| Crystal | Space group | System | Method | Remark | DOS within ~0.2 eV of E$_{F}$ [states/eV per atom] |
|---|---|---|---|---|---|
| RhGa$_{4}$ | P$\bar{4}$2$_{1}$c | (001) facet, 6.5 Å thick | SCAN | - | 0.457 |
| La$_{2}$Cu$_{2}$Ga | P4/mbm | (101) facet, 5.2 Å thick | N12 | doubtful | 0.927 |